Simulation summary

HfW3Zr3 (P6mm, No. 183); DFT-r2SCAN; magnetic moment: 0.00 μB per atom
Ba2NiAlN3 (Pca21); DFT-r2SCAN; magnetic moment: 0.00 μB per atom
AuCuSe (C2/c, No. 15); r²SCAN+rVV10; magnetic moment: 0.00 μB per atom
YSbSe4 (Cc); r²SCAN+rVV10; magnetic moment: 0.00 μB per atom
Sr2Bi2O7 (Imma); r²SCAN+rVV10; magnetic moment: 0.00 μB per atom
Tl2Sb2TeSeS2 (P-1); vdW-DF-cx; magnetic moment: 0.00 μB per atom
HfO5W (Cc, No. 9); r²SCAN+rVV10; magnetic moment: 0.00 μB per atom
Mn2SiTe4 (I-4, No. 82); r²SCAN+rVV10; magnetic moment: 0.00 μB per atom